{"formula": "2H-carborundum", "sg": "P6_3mc", "case": "initial structure: wurtzite", "xc": "r²SCAN+D3(BJ)", "energy relative to the P63mc (form 1) structure [meV/atom]": 3.90}
{"formula": "15R-zinc monosulfide", "sg": "R3m", "xc": "PBEsol", "remark": "doubtful: it includes the strain energy of another functional's geometry", "energy relative to the P63mc (form 1) structure [meV/atom]": -0.49}